Calculated properties

* GaBi₃Se₃Te₃ [Pm]: r²SCAN+rVV10 E_f -0.31 eV atom⁻¹